{"formula": "free pair of neutral carbon and argon atoms", "case": "energy: CM frame, scattering: classical, potential: repulsive part, state: lowest found", "xc": "scalar-relativistic PBE0", "remark": "not checked against measurements", "momentum-transfer cross section (at 100 eV) [Å²]": 2.07, "momentum-transfer cross section (at 300 eV) [Å²]": 1.11, "momentum-transfer cross section (at 1000 eV) [Å²]": 0.439, "momentum-transfer cross section (at 3000 eV) [Å²]": 0.168}
{"formula": "an isolated pair of neutral La and Tl atoms", "case": "lowest electronic state found, classical scattering by the repulsive part of the potential, by centre-of-mass energy", "xc": "scalar-relativistic LDA", "remark": "not checked against measurements", "momentum-transfer cross section (at 100 eV) [Å²]": 6.13, "momentum-transfer cross section (at 300 eV) [Å²]": 3.97, "momentum-transfer cross section (at 1000 eV) [Å²]": 2.33, "momentum-transfer cross section (at 3000 eV) [Å²]": 1.31}
{"formula": "free pair of neutral hydrogen and cadmium atoms", "case": "energy: CM frame, scattering: classical, potential: repulsive part, state: lowest found", "xc": "scalar-relativistic ωB97M-V", "remark": "not checked against measurements", "momentum-transfer cross section (at 100 eV) [Å²]": 1.07, "momentum-transfer cross section (at 300 eV) [Å²]": 0.523, "momentum-transfer cross section (at 1000 eV) [Å²]": 0.192, "momentum-transfer cross section (at 3000 eV) [Å²]": 0.0614}
{"formula": "an isolated pair of neutral Co and Ag atoms", "case": "lowest electronic state found, classical scattering by the repulsive part of the potential, by centre-of-mass energy", "xc": "scalar-relativistic LDA", "remark": "not checked against measurements", "momentum-transfer cross section (at 100 eV) [Å²]": 4.04, "momentum-transfer cross section (at 300 eV) [Å²]": 2.53, "momentum-transfer cross section (at 1000 eV) [Å²]": 1.40, "momentum-transfer cross section (at 3000 eV) [Å²]": 0.763}
{"formula": "free pair of neutral scandium and lead atoms", "case": "energy: CM frame, scattering: classical, potential: repulsive part, state: lowest found", "xc": "scalar-relativistic ωB97M-V", "remark": "not checked against measurements", "momentum-transfer cross section (at 100 eV) [Å²]": 5.02, "momentum-transfer cross section (at 300 eV) [Å²]": 3.04, "momentum-transfer cross section (at 1000 eV) [Å²]": 1.63, "momentum-transfer cross section (at 3000 eV) [Å²]": 0.856}
{"formula": "free pair of neutral oxygen and sulfur atoms", "case": "energy: CM frame, scattering: classical, potential: repulsive part, state: lowest found", "xc": "scalar-relativistic ωB97M-V", "remark": "not checked against measurements", "momentum-transfer cross section (at 100 eV) [Å²]": 1.99, "momentum-transfer cross section (at 300 eV) [Å²]": 1.17, "momentum-transfer cross section (at 1000 eV) [Å²]": 0.483, "momentum-transfer cross section (at 3000 eV) [Å²]": 0.192}
{"formula": "free pair of neutral chromium and iodine atoms", "case": "energy: CM frame, scattering: classical, potential: repulsive part, state: lowest found", "xc": "scalar-relativistic CCSD(T)", "remark": "not checked against measurements; less sure, as one determinant describes the pair poorly", "momentum-transfer cross section (at 3000 eV) [Å²]": 0.780}
{"formula": "free pair of neutral iodine and mercury atoms", "case": "energy: CM frame, scattering: classical, potential: repulsive part, state: lowest found", "xc": "scalar-relativistic Hartree-Fock", "remark": "not checked against measurements", "momentum-transfer cross section (at 100 eV) [Å²]": 6.03, "momentum-transfer cross section (at 300 eV) [Å²]": 3.99, "momentum-transfer cross section (at 1000 eV) [Å²]": 2.33, "momentum-transfer cross section (at 3000 eV) [Å²]": 1.30}
{"formula": "free pair of neutral carbon and niobium atoms", "case": "energy: CM frame, scattering: classical, potential: repulsive part, state: lowest found", "xc": "scalar-relativistic MP2", "remark": "not checked against measurements", "momentum-transfer cross section (at 100 eV) [Å²]": 2.42, "momentum-transfer cross section (at 300 eV) [Å²]": 1.45, "momentum-transfer cross section (at 1000 eV) [Å²]": 0.674, "momentum-transfer cross section (at 3000 eV) [Å²]": 0.294}
{"formula": "free pair of neutral fluorine and vanadium atoms", "case": "energy: CM frame, scattering: classical, potential: repulsive part, state: lowest found", "xc": "scalar-relativistic LDA", "remark": "not checked against measurements", "momentum-transfer cross section (at 100 eV) [Å²]": 2.11, "momentum-transfer cross section (at 300 eV) [Å²]": 1.23, "momentum-transfer cross section (at 1000 eV) [Å²]": 0.613, "momentum-transfer cross section (at 3000 eV) [Å²]": 0.259}
{"formula": "an isolated pair of neutral Ne and Y atoms", "case": "lowest electronic state found, classical scattering by the repulsive part of the potential, by centre-of-mass energy", "xc": "scalar-relativistic LDA", "remark": "not checked against measurements", "momentum-transfer cross section (at 100 eV) [Å²]": 3.08, "momentum-transfer cross section (at 300 eV) [Å²]": 1.77, "momentum-transfer cross section (at 1000 eV) [Å²]": 0.887, "momentum-transfer cross section (at 3000 eV) [Å²]": 0.401}
{"formula": "free pair of neutral lithium and tungsten atoms", "case": "energy: CM frame, scattering: classical, potential: repulsive part, state: lowest found", "xc": "scalar-relativistic MP2", "remark": "not checked against measurements; less sure, as one determinant describes the pair poorly", "momentum-transfer cross section (at 100 eV) [Å²]": 2.09, "momentum-transfer cross section (at 300 eV) [Å²]": 1.13, "momentum-transfer cross section (at 1000 eV) [Å²]": 0.514, "momentum-transfer cross section (at 3000 eV) [Å²]": 0.218}
{"formula": "free pair of neutral neon and tellurium atoms", "case": "energy: CM frame, scattering: classical, potential: repulsive part, state: lowest found", "xc": "scalar-relativistic PBE0", "remark": "not checked against measurements", "momentum-transfer cross section (at 100 eV) [Å²]": 3.44, "momentum-transfer cross section (at 300 eV) [Å²]": 2.10, "momentum-transfer cross section (at 1000 eV) [Å²]": 1.03, "momentum-transfer cross section (at 3000 eV) [Å²]": 0.483}
{"formula": "free pair of neutral arsenic and strontium atoms", "case": "energy: CM frame, scattering: classical, potential: repulsive part, state: lowest found", "xc": "scalar-relativistic LDA", "remark": "not checked against measurements", "momentum-transfer cross section (at 100 eV) [Å²]": 4.52, "momentum-transfer cross section (at 300 eV) [Å²]": 2.74, "momentum-transfer cross section (at 1000 eV) [Å²]": 1.45, "momentum-transfer cross section (at 3000 eV) [Å²]": 0.768}
{"formula": "free pair of neutral sulfur and argon atoms", "case": "energy: CM frame, scattering: classical, potential: repulsive part, state: lowest found", "xc": "scalar-relativistic Hartree-Fock", "remark": "not checked against measurements", "momentum-transfer cross section (at 100 eV) [Å²]": 3.41, "momentum-transfer cross section (at 300 eV) [Å²]": 1.95, "momentum-transfer cross section (at 1000 eV) [Å²]": 0.832, "momentum-transfer cross section (at 3000 eV) [Å²]": 0.357}
{"formula": "free pair of neutral lithium and arsenic atoms", "case": "energy: CM frame, scattering: classical, potential: repulsive part, state: lowest found", "xc": "scalar-relativistic LDA", "remark": "not checked against measurements", "momentum-transfer cross section (at 100 eV) [Å²]": 1.66, "momentum-transfer cross section (at 300 eV) [Å²]": 0.864, "momentum-transfer cross section (at 1000 eV) [Å²]": 0.344, "momentum-transfer cross section (at 3000 eV) [Å²]": 0.130}